## missing nitrogen atom with 2 added fluorine atoms near the interface of Si<sub>3</sub>N<sub>4</sub> with the polar faces of GaN, 1.4 Å inside the a-Si<sub>3</sub>N<sub>4</sub> layer, measured from interface 2 with the N-face (000-1) of GaN
hybrid DFT (HSE06) results
remark: one site in one model
net magnetic moment (spin only) in charge state -1: 0.00 Bohr magnetons

## C on O's site with added H near the interface of amorphous SiO2 on β-Ga2O3(-201), 3.2 Å into β-Ga<sub>2</sub>O<sub>3</sub> from interface 1
hybrid DFT (HSE06) results
remark: one site in one model
net magnetic moment (spin only) in charge state 0: 1 Bohr magnetons
peak single-atom spin from Hirshfeld population analysis, on C, in the 0 charge state: 0.53 Bohr magnetons

## Si_2O≡Si• dangling bond with added SH, near the Al<sub>2</sub>O<sub>3</sub>/Si(001) interface, 0.6 Å deep in Si, interface 2, bottom Si(001)/Al<sub>2</sub>O<sub>3</sub> interface
hybrid DFT (HSE06) results
remark: one site in one model; the passivant also bonds to other atoms
net magnetic moment (spin only) in charge state 0: 0.00 Bohr magnetons

## interstitial C near the interface of SiO2 on Si(001) (model 2), 1.3 Å into the Si from interface 1, bonded to 3 Si at charge +1, bonded to 3 Si at charge -2
hybrid DFT (HSE06) results
remark: one site in one model
net magnetic moment (spin only) in charge state 0: 0.00 Bohr magnetons
nearest-neighbour distance of the C atom (C–Si), q = 0: 1.745 Å
IAO charge of the C atom, charge state 0: -1.25 e

## free-standing graphene with a divacancy rebuilt as three pentagons and three heptagons, repeating cell of 70 sheet atoms
r2SCAN+rVV10 results
total magnetization: 0.00 Bohr magnetons
radius of the widest straight channel through the sheet (to the nuclei): 1.59 Å
out-of-plane buckling: 0.00 Å

## O vacancy with 2 N in place of 2 O beside it near the interface of orthorhombic Hf0.5Zr0.5O2(100) on amorphous SiO2, 0.7 Å deep in the o-phase Hf<sub>0.5</sub>Zr<sub>0.5</sub>O<sub>2</sub>, relative to interface 1
hybrid DFT (HSE06) results
remark: one site in one model
net magnetic moment (spin only) in charge state +1: 1 Bohr magnetons
peak single-atom spin from Hirshfeld population analysis, on N, in the +1 charge state: 0.65 Bohr magnetons

## Sc on Hf's site in free-standing monolayer 1T-HfS2
hybrid DFT (HSE06) results
remark: a carrier spreads over the cell; such sites, shapes and spins missed their lab check
overall spin moment when the charge is 0: 1 Bohr magnetons
nearest-neighbor distance of the Sc atom (to S) in the 0 charge state: 2.58 Å
net Bader charge of Sc in the 0 charge state: 1.91 e

## near-interface O vacancy complexed with 2 H atoms at Al<sub>2</sub>O<sub>3</sub>/In<sub>0.5</sub>Ga<sub>0.5</sub>As(110), interface 1: top In<sub>0.5</sub>Ga<sub>0.5</sub>As(110) face/a-Al<sub>2</sub>O<sub>3</sub>, site 0.3 Å into the Al<sub>2</sub>O<sub>3</sub>
hybrid DFT (HSE06) results
remark: one site in one model
net magnetic moment (spin only) in charge state 0: 0.00 Bohr magnetons

## single Se atom on free-standing 1H-MoS<sub>2</sub> (monolayer), two S vacancies, one per face, at the shortest possible distance, permeation TS
HSE06-D3(BJ) on r2SCAN+rVV10 geometries results
remark: bonds of the sheet break open
total magnetization: 2 Bohr magnetons
size of the largest atomic magnetic moment antiparallel to the main moment, integrated over its PAW sphere: 0.11 Bohr magnetons
maximum atomic magnetic moment, absolute value integrated over the PAW sphere: 0.67 Bohr magnetons
calculated E<sub>g</sub> at Γ (79-atom periodic sheet): 1.32 eV

## Ga_Si near the Si<sub>3</sub>N<sub>4</sub>/Al<sub>0.25</sub>Ga<sub>0.75</sub>N polar-face interfaces, 4.0 Å into the a-Si<sub>3</sub>N<sub>4</sub> layer from interface 1 with the (0001) metal face of Al<sub>0.25</sub>Ga<sub>0.75</sub>N, bonded to 4 N
hybrid DFT (HSE06) results
remark: one site in one model; its rebonding leaves an atom further out short of a bond
net magnetic moment (spin only) in charge state +1: 0.00 Bohr magnetons
nearest-neighbour distance of the Ga atom (Ga–N), q = +1: 1.842 Å
IAO charge of the Ga atom, charge state +1: 0.90 e

## interstitial hydrogen near the interface between amorphous Al<sub>2</sub>O<sub>3</sub> and the underlying amorphous SiO<sub>2</sub>, amorphous SiO<sub>2</sub> layer, 3.6 Å away from interface 1, bonded to 1 oxygen when the charge is +1 and to 1 silicon when it is -1
hybrid DFT (HSE06) results
remark: one site in one model; its depth differs with its charge
net magnetic moment (spin only) in charge state -1: 0.00 Bohr magnetons
nearest-neighbour distance of the H atom (H–Si), q = -1: 1.471 Å
IAO charge of the H atom, charge state -1: -0.15 e

## interstitial H near the interface of SiO2 on relaxed Si0.25Ge0.75(001), 8.7 Å from interface 1 toward the Si<sub>0.25</sub>Ge<sub>0.75</sub> bulk, bonded to 1 Ge and 1 Si when q = +1, to 1 Si when q = -1
hybrid DFT (HSE06) results
remark: one site in one model
net magnetic moment (spin only) in charge state 0: 1 Bohr magnetons
nearest-neighbour distance of the H atom (H–Ge), q = 0: 1.674 Å
IAO charge of the H atom, charge state 0: -0.07 e
peak single-atom spin from Hirshfeld population analysis, on Ge, in the 0 charge state: 0.22 Bohr magnetons

## O vacancy close to the GaN(0001)/Al<sub>2</sub>SiO<sub>5</sub> interface, Al<sub>2</sub>SiO<sub>5</sub>/GaN interface #2 (N-polar, (000-1)), 4.8 Å on the amorphous Al<sub>2</sub>SiO<sub>5</sub> side, bonded to 3 Al
hybrid DFT (HSE06) results
remark: one site in one model
net magnetic moment (spin only) in charge state +2: 0.00 Bohr magnetons
d<sub>min</sub>(Al–Al) across the vacancy, q = +2: 2.91 Å

## O vacancy in the interfacial region of orthorhombic HfO<sub>2</sub>(100) on amorphous Al<sub>2</sub>O<sub>3</sub>, 4.6 Å into orthorhombic HfO<sub>2</sub> from interface 2, site bonded to 3 Hf
hybrid DFT (HSE06) results
remark: one site in one model
net magnetic moment (spin only) in charge state +2: 0.00 Bohr magnetons
d<sub>min</sub>(Hf–Hf) across the vacancy, q = +2: 3.82 Å

## interstitial hydrogen near the interface between Al<sub>2</sub>O<sub>3</sub> and Ge(001), 5.8 Å into the amorphous Al2O3 from interface 2, the lower (001) face of Ge against Al2O3, bonded to 1 O at charge +1, bonded to 2 Al at charge -1
hybrid DFT (HSE06) results
remark: one site in one model
net magnetic moment (spin only) in charge state +1: 0.00 Bohr magnetons
nearest-neighbour distance of the H atom (H–O), q = +1: 1.015 Å
IAO charge of the H atom, charge state +1: 0.40 e

## Mo vacancy near the interface of amorphous HfO<sub>2</sub> on monolayer MoS<sub>2</sub>, interface 1, 3.0 Å into the single-layer MoS<sub>2</sub>, bonded to 6 S
HSE06+D3(BJ) results
remark: one site in one model; the carrier is trapped on other atoms nearby
net magnetic moment (spin only) in charge state -1: 1 Bohr magnetons
d<sub>min</sub>(S–S) across the vacancy, q = -1: 2.03 Å
peak single-atom spin from Hirshfeld population analysis, on Mo, in the -1 charge state: 0.55 Bohr magnetons

## C_O-H complex near the a-HfO<sub>2</sub>/a-InGaZnO<sub>4</sub> interface, 6.7 Å into the a-InGaZnO<sub>4</sub> from interface 1
hybrid DFT (HSE06) results
remark: one site in one model; the passivant doesn't stay bonded at the defect
net magnetic moment (spin only) in charge state +2: 1 Bohr magnetons
peak single-atom spin from Hirshfeld population analysis, on C, in the +2 charge state: 0.42 Bohr magnetons

## interstitial O near the interface of Si4O5N2 on Si(001), 2.7 Å into the amorphous Si4O5N2 from interface 1, bonded to 1 N + 1 Si at charge 0, bonded to 2 Si at charge -2
hybrid DFT (HSE06) results
remark: one site in one model
net magnetic moment (spin only) in charge state 0: 0.00 Bohr magnetons
nearest-neighbour distance of the O atom (O–N), q = 0: 1.429 Å
IAO charge of the O atom, charge state 0: -0.58 e

## N_O-H complex near the a-HfO<sub>2</sub>/a-In<sub>2</sub>O<sub>3</sub> interface, 5.5 Å into the a-In<sub>2</sub>O<sub>3</sub> from interface 1
hybrid DFT (HSE06) results
remark: one site in one model; the passivant doesn't stay bonded at the defect
net magnetic moment (spin only) in charge state +1: 1 Bohr magnetons
peak single-atom spin from Hirshfeld population analysis, on N, in the +1 charge state: 0.83 Bohr magnetons

## H interstitial near the HfO<sub>2</sub>/GaN(0001) interface, 4.6 Å into amorphous HfO<sub>2</sub> from interface 2, N face (000-1) of GaN against HfO<sub>2</sub>, bonded to 1 O at charge +1 and to 3 Hf at charge -1
hybrid DFT (HSE06) results
remark: one site in one model
net magnetic moment (spin only) in charge state -1: 0.00 Bohr magnetons
nearest-neighbour distance of the H atom (H–Hf), q = -1: 1.990 Å
IAO charge of the H atom, charge state -1: -0.23 e

## interstitial H near the interface of GeO2 on Ge(111), 6.2 Å into the Ge from interface 1, bonded to 2 Ge at charge +1, bonded to 1 Ge at charge -1
hybrid DFT (HSE06) results
remark: one site in one model
net magnetic moment (spin only) in charge state +1: 0.00 Bohr magnetons
nearest-neighbour distance of the H atom (H–Ge), q = +1: 1.670 Å
IAO charge of the H atom, charge state +1: -0.10 e

## vacant oxygen site near the boundary between (11-20)-oriented ZnO and its amorphous Al<sub>2</sub>O<sub>3</sub> overlayer, 4.2 Å deep in the a-Al<sub>2</sub>O<sub>3</sub> layer measured from interface 1, bonded to 3 Al
hybrid DFT (HSE06) results
remark: one site in one model
net magnetic moment (spin only) in charge state 0: 0.00 Bohr magnetons
d<sub>min</sub>(Al–Al) across the vacancy, q = 0: 2.65 Å

## O at an interstitial site near the interface between (001)-oriented bixbyite In<sub>2</sub>O<sub>3</sub> and an amorphous Al<sub>2</sub>O<sub>3</sub> overlayer, 0.0 Å into the amorphous Al2O3 from interface 2, bonded to 1 Al + 1 In + 1 O at charge +2, bonded to 4 In at charge -2
hybrid DFT (HSE06) results
remark: one site in one model
net magnetic moment (spin only) in charge state +2: 0.00 Bohr magnetons
shortest interatomic distance from the O atom to a bonded neighbor, O, charge state +2: 1.441 Å
IAO charge of the O atom, charge state +2: -0.45 e

## Zr on S's site in free-standing monolayer 2H-WS2
hybrid DFT (HSE06) results
remark: such sites, shapes and spins missed their lab check
overall spin moment when the charge is +1: 1 Bohr magnetons
nearest-neighbor distance of the Zr atom (to S) in the +1 charge state: 2.67 Å
net Bader charge of Zr in the +1 charge state: 1.42 e
overall spin moment when the charge is 0: 0.0 Bohr magnetons
nearest-neighbor distance of the Zr atom (to W) in the 0 charge state: 2.74 Å
net Bader charge of Zr in the 0 charge state: 1.34 e